First-principles data

1. CaIrZnGa (space group Cmc2₁): r2SCAN L* (CIELAB colour) 81, CIELAB a* 1, colour coordinate b* 4, chroma (C*ab) 5
2. BaHg (space group Pm-3m): r2SCAN (remark: metallic, and in good metals electrons carry most of the heat) bulk modulus divided by modulus of rigidity 1.83, longitudinal sound velocity 2.45 km/s, transverse wave speed cT 1.38 km/s, mean sound velocity vm 1.53 km/s, ΘD 138 K, minimum lattice thermal conductivity 0.26 W/(m·K)
3. SrMoO₃ (space group P1̄): r2SCAN+U shifted to the HSE06 gap E_onset (direct absorption, α = 10/μm) 1.75 eV, theoretical maximum power conversion efficiency of a 0.5 μm thick solar cell from direct absorption 20.4 %
4. CaYCuGa (space group F4̄3m): r2SCAN mean atoms-in-molecules (AIM) basin volume for Ca 13.8 Å^3, mean atoms-in-molecules (AIM) basin volume for Y 17.8 Å^3, mean atoms-in-molecules (AIM) basin volume for Cu 26.0 Å^3, mean atoms-in-molecules (AIM) basin volume for Ga 31.5 Å^3
5. Ba(OH)F (space group Pmn21): HSE06 computed Eg (direct) 6.25 eV, computed band-gap energy (incl. SOC) 6.06 eV
6. BaIn₆Br₈ (space group P3̄): r2SCAN+rVV10 formation energy -1.03 eV/atom
7. La5Ti2O12 (space group C2/m): HSE06 largest sphere-integrated O moment magnitude 0.17 μ_B
8. NaTiF₅ (space group C2/c): r2SCAN effective mass of electrons 6.10 mₑ
9. DyMoO4Br (space group P-1): r2SCAN electron mass 6° off the [11̄1] direction 1.5 mₑ, electron mass 16° off the [110] direction 2.0 mₑ, electron mass 18° off the [11̄1̄] direction 2.1 mₑ
10. In₂ZrI₄Cl₂ (space group C2/m): r2SCAN+rVV10 electron effective mass me* along the b direction 0.51 mₑ, electron effective mass me* at 7° from a 1.4 mₑ, electron effective mass at 7° from c* 2.9 mₑ
11. CrW₃(PO₄)₆ (space group P1): r2SCAN+U μ_Cr 2.42 μ_B
12. NbVZn₄ (space group F4̄3m): r2SCAN+SOC spin-only magnetisation 0.10 T
13. Rb₇NbAs₄ (space group Pmn2₁): r2SCAN+rVV10 shifted to the HSE06 gap static refractive index n(0) 2.50, high-frequency dielectric constant 6.24, optical constant n at 589 nm 3.26, long-wavelength Δn 0.049, Δn(589 nm) 0.693, E_onset (direct absorption, α = 1/μm) 1.80 eV
14. Rb₃K₂NpS₆ (space group C2/m): r2SCAN+rVV10 minimum Np–S interatomic distance 2.51 angstrom, minimum K–S interatomic distance 3.15 angstrom, minimum Rb–S interatomic distance 3.21 angstrom
15. NaSm(SeO₃)(SeO₄) (space group P2₁/c): r2SCAN electron effective mass at 16° from the c axis 1.2 mₑ, electron effective mass me* along the b direction 2.5 mₑ, electron effective mass at 16° from the normal to the bc plane 4.6 mₑ
16. ZnSO4 (space group Cmcm): r2SCAN computed band gap Eg 4.54 eV
17. MoRh₅ (space group P6̄2m): r2SCAN bulk modulus B0 291 GPa
18. Ni₂Pt (space group Pnma): r2SCAN magnetisation μ0M 0.65 T, electron spin polarisation at εF -79 %
19. Ba₄Sn₂Bi₅ (space group P2/m): r2SCAN+rVV10 shear modulus 17.3 GPa, Young's modulus (Y) 44.9 GPa, transverse contraction ratio 0.29, crystal density 7.37 g/cm3, B 36.2 GPa, elastic anisotropy index Aᵁ 0.44
20. Nb₂AuN (space group Cmcm): r2SCAN L* (CIELAB colour) 80, CIELAB a* 1, colour coordinate b* 4, chroma (C*ab) 4
21. CsBiO₂ (space group C2/c): HSE06 computed band gap Eg 3.39 eV
22. ZnInBi (space group F4̄3m): r2SCAN+rVV10 3d-projected electron count per Zn site in the occupied bands 10, mean energy of the filled zinc 3d states measured from the Fermi level -7.87 eV, 5s-projected electron count per In site in the occupied bands 1.7, mean energy of the filled indium 5s states measured from the Fermi level -4.81 eV, 5p-projected electron count per In site in the occupied bands 2.0, 6s-projected electron count per Bi site in the occupied bands 1.8
23. Co₃CuAl₄ (space group P4/mmm): r2SCAN minimum Co–Al interatomic distance 2.44 angstrom, minimum Cu–Al interatomic distance 2.56 angstrom
24. farringtonite-type Co3(PO4)2 (space group P21/c): r2SCAN+U effective mass of electrons 34.00 mₑ
25. In4Sn2Bi5 (space group C2/m): r2SCAN+rVV10 mean atoms-in-molecules (AIM) basin volume for In 27.1 Å^3, mean atoms-in-molecules (AIM) basin volume for Sn 28.9 Å^3, mean atoms-in-molecules (AIM) basin volume for Bi 35.0 Å^3
26. Sr₂ZnSi₂ (space group C2/m): r2SCAN elastic constant C46 -7.3 GPa
27. CsCuPuTe₃ (space group Cmcm): r2SCAN+rVV10 electron effective mass along a 3.7 mₑ, me* along c 7.5 mₑ
28. Nb2Rh9Ga (space group P4/mmm): r2SCAN ħω_p 4.86 eV, rms band velocity at the Fermi level 4.58 ×10⁵ m/s, bulk resistivity × electron mean free path 10.0 ×10⁻¹⁶ Ω m², ωp,min 4.09 eV, largest principal plasma frequency 5.20 eV, ρλ product along the best axis 8.92 ×10⁻¹⁶ Ω m²
29. LuWO₄Cl (space group C2/m): HSE06 computed Eg (direct) 4.89 eV, computed band-gap energy (incl. SOC) 4.50 eV, computed lowest direct energy gap with spin–orbit effects 4.86 eV
30. LaNiRhGaSb (space group P4/nmm): r2SCAN mean atoms-in-molecules (AIM) basin volume for La 21.8 Å^3, mean atoms-in-molecules (AIM) basin volume for Ni 15.0 Å^3, mean atoms-in-molecules (AIM) basin volume for Rh 22.1 Å^3, mean atoms-in-molecules (AIM) basin volume for Ga 15.3 Å^3, mean atoms-in-molecules (AIM) basin volume for Sb 24.2 Å^3
31. CrVSe₄ (space group P6̄m2): r2SCAN+rVV10 effective mass of electrons 1.60 mₑ
32. Mo₃Cr₃C (space group Fd3̄m): r2SCAN magnetisation μ0M 0.12 T, electron spin polarisation at εF 42 %